First-principles data

According to MACE-MPA-0 (machine-learned potential), Y3Mn2Ge7 (#65) has a bulk modulus K of 89 GPa.

According to HSE06 hybrid DFT, Zr substituting for V in BaMgAg2V2O8 (P-3) (25% Zr) has a theoretical largest energy gap near the Fermi level of 2.450 eV, a theoretical electronic gap between occupied and empty levels of 1.086 eV, a net spin magnetization integrated over the cell of 1 Bohr magnetons and a largest single-site spin moment (m_max) of 0.435 Bohr magnetons.